Computed values

Experiment gives AlAs (F-43m) a band gap of 2.17 eV (300 K, indirect). zinc-blende AlAs (space group F-43m) was studied in evGW0, where its calculated electronic band gap equals 2.5 eV.
intermetallic Pr2NiRu (space group P21/m, #11) was studied in r2SCAN (remark: 4f levels left out), where its calculated electronic band gap equals 0.0 eV.
ZnAg2SiTe4 (space group I-4, #82) was studied in G0W0 with spin-orbit coupling, where its calculated electronic band gap equals 1.5 eV.
Within r2SCAN, Ca3CoRhO6 (space group R-3c) is found to have a calculated electronic band gap of 0.1 eV.
Within HSE06, Sc2OSe2 (space group C2/m) is found to have a calculated electronic band gap of 2.0 eV.
Within GW (G0W0 from r2SCAN), strontium aluminum oxide (Sr2Al6O11) (space group Pnnm, #58) (start: r²SCAN) is found to have a calculated electronic band gap of 7.3 eV.
Within optB86b-vdW, ordered W0.75Mo0.25Se2 (space group P-6m2, #187) is found to have a calculated electronic band gap of 0.9 eV.
Within r2SCAN+rVV10, magnesium zirconium nitride (MgZr4N5) (space group I4/m, #87) is found to have a calculated electronic band gap of 0.0 eV.
Within HSE06, scandium indium oxide (ScInO) (space group R-3m, #166) is found to have a calculated electronic band gap of 0.0 eV.
barium strontium lutetium oxide (Ba24Sr11LuO36) (space group Pmmm, #47) was studied in r2SCAN0, where its calculated electronic band gap equals 0.0 eV.
Within HSE06, zinc oxysulfate (Zn3O(SO4)2) (space group C2/c, #15) is found to have a calculated electronic band gap of 5.7 eV.
Sr24W7TeO48 (space group P-1) was studied in r2SCANh, where its calculated electronic band gap equals 4.5 eV.
Within HSE06, Ga3CuAs2Te2 (space group P-4m2, #115) is found to have a calculated electronic band gap of 0.8 eV.
Within GW (G0W0 from r2SCAN), bismuth indium telluride (BiInTe) (space group Pnma, #62) (start: r²SCAN) is found to have a calculated electronic band gap of 1.0 eV.
Within G0W0 with spin-orbit coupling, BaGe7N10 (space group Pc, #7) is found to have a calculated electronic band gap of 4.2 eV.
Within HSE06, sodium indium telluride (NaInTe2) (space group I-42d, #122) is found to have a calculated electronic band gap of 2.1 eV.